First-principles data

Within RPBE//rev-vdW-DF2, Mo(CH2CHCH2)Cp(CO)2 adsorbed on Mo(111) (remark: the same calculation in rev-vdW-DF2 missed its lab check on binding energies; some starts fell apart, so it may be short-lived) is found to have a G_ads (harmonic), 10 Pa, 200 °C of 0.39 eV, a G_ads (harmonic), 10 Pa, 300 °C of 0.73 eV and a G_ads (harmonic), 10 Pa, 400 °C of 1.07 eV.
Within optB88-vdW//rev-vdW-DF2, Co(iPr-amd)2 adsorbed on Si-terminated CoSi2(111) (iPr-amd: N,N'-diisopropylacetamidinate) (remark: the same calculation in rev-vdW-DF2 missed its lab check on binding energies) is found to have a G_ads (harmonic), 10 Pa, 200 °C of -1.01 eV, a G_ads (harmonic), 10 Pa, 300 °C of -0.64 eV and a G_ads (harmonic), 10 Pa, 400 °C of -0.26 eV.
the HCN–ScSi(010) adsorption system (scandium/silicon surface termination, Miller indices in the c < a < b setting) was studied in r²SCAN+rVV10//rev-vdW-DF2 (remark: the same calculation in rev-vdW-DF2 missed its lab check on binding energies), where its G_ads (harmonic), 10 Pa, 200 °C equals -0.70 eV, its G_ads (harmonic), 10 Pa, 300 °C equals -0.46 eV and its G_ads (harmonic), 10 Pa, 400 °C equals -0.22 eV.
Within r²SCAN+rVV10//rev-vdW-DF2, HN(CH3)2 adsorbed on tetragonal MoSi2(110) with mixed Mo/Si termination (remark: the same calculation in rev-vdW-DF2 missed its lab check on binding energies) is found to have a G_ads (harmonic), 10 Pa, 200 °C of -0.11 eV, a G_ads (harmonic), 10 Pa, 300 °C of 0.15 eV and a G_ads (harmonic), 10 Pa, 400 °C of 0.40 eV.